Calculated properties

Cd2SnS2Te in P3m1 (on the lattice of Cd2ZnS2Te) was studied in r²SCAN, where its mean distance to the nearest neighbour equals 2.515 Å and its mean distance from the Sn site to its 4 nearest neighbours equals 2.712 Å.

Within r2SCAN-L, ScRhCuSi2 in F222 is found to have a density of states within about 0.4 eV of the Fermi level of 0.566 states/eV per atom.

Within MS0, V4GaGeC2 in P-6m2 is found to have a theoretical band gap of 0.00 eV.

Within PBEsol+SOC, MgNiO2 in P4/mmm is found to have a density of states within about 0.4 eV of the Fermi level of 0.481 states/eV per atom, a largest spin moment on one atom of 0.345 μB and a largest orbital moment on one atom, in size of 0.036 μB.

BaMnGe in P4/nmm (at 4 GPa) was studied in GGA-PBEsol, where its theoretical band gap equals 0.00 eV.

ZrTiMo2Si4 in Pm was studied in HSE, where its density of states within about 0.2 eV of the Fermi level equals 0.258 states/eV per atom.

Cs4Sr4AsPBi2 in I4mm was studied in r²SCAN, where its volume equals 45.3 Å³/atom.

Within GGA-PBEsol, B4AlSb3As2 in Imm2 (+0.75% uniaxial strain along [001]) is found to have a lowest optical phonon at the zone centre (negative if imaginary) of 60.00 cm⁻¹.